HSE12s run on AlB4N4P (R3m) finished: calculated direct band gap = 2.464 eV
rSCAN run on KCdF2Br (P4/mmm) finished: calculated direct band gap = 3.957 eV
SCAN0 run on ordered Mg0.4Cd0.6S (R-3m), +1% (10-10) biaxial strain finished: calculated direct band gap = 3.361 eV
HISS run on InAl3N2P2 (P3m1), on the lattice of GaAl3N2P2 finished: calculated direct band gap = 0.953 eV
CAM-B3LYP run on GaAlSb2 (R3m), +1.2% biaxial strain in the (0001) plane finished: calculated direct band gap = 2.908 eV
HISS run on KLi2SbS4 (I-42m), +4.5% shear strain between [110] and [001] finished: calculated direct band gap = 3.757 eV
DSH run on InB4N5 (Imm2), at p = 4.5 GPa (remark: doubtful: differences from other cells or methods may come from unequal k-meshes, smearings or other settings) finished: calculated direct band gap = 4.179 eV
WC run on ZnTiN2 (I-42d), +3.38% shear strain between [001] and [100] finished: calculated direct band gap = 2.496 eV
r2SCANh+SOC run on barium gallate (P6322), using the BaAl2O4 cell parameters finished: calculated direct band gap = 4.574 eV
DD-RSH-CAM run on CuGaSnSe4 (I-4) finished: calculated direct band gap = 1.656 eV
HSE06 run on ordered Hg0.4Zn0.6Se0.8Te0.2 (R3m) finished: calculated direct band gap = 0.664 eV
r2SCAN run on SrGe2Br5Cl (Cm) finished: calculated direct band gap = 3.037 eV
r2SCAN+D4 run on ordered CsBaAs0.5Sb0.5 (P4mm) finished: calculated direct band gap = 1.355 eV
TASK run on Li6S2Se (I4/mmm), +0.75% (001) biaxial strain finished: calculated direct band gap = 5.098 eV
r2SCAN run on ordered Al0.4In0.2Ga0.4As (Cm) finished: calculated direct band gap = 1.212 eV
PBEsol+D3(BJ) run on LuBa2PO6 (Fm-3m), -0.8% (001) biaxial strain finished: calculated direct band gap = 4.577 eV
HSE06 run on CsNaK2I4 (P2/m) finished: calculated direct band gap = 4.519 eV
HSE06 run on Al4CdAs4Te (R3m) finished: calculated direct band gap = 1.549 eV, hole effective mass (harmonic mean over directions) = 0.370 m₀
r2SCAN run on Cu2CdSiSe4 (Pmn21), +1% uniaxial strain along [100] finished: calculated direct band gap = 0.773 eV
DD-r2SCANH run on YSH (P-6m2), -1.6% (11-20) biaxial strain finished: calculated direct band gap = 3.164 eV
evGW0@r2SCAN run on In2ScYN4 (Pmm2), uniaxial [001] strain of -3% finished: calculated direct band gap = 2.785 eV
HSE06 run on Hf2CdCaO6 (Imm2) finished: calculated direct band gap = 4.521 eV, hole effective mass (harmonic mean over directions) = 1.639 m₀
LMBJ run on Zn2RbBO3Cl2 (R32) finished: calculated direct band gap = 7.052 eV
GW (G₀W₀@HSE06) run on CdAgNaGeSe4 (I-4), uniaxial [100] strain of -0.5% finished: calculated direct band gap = 2.234 eV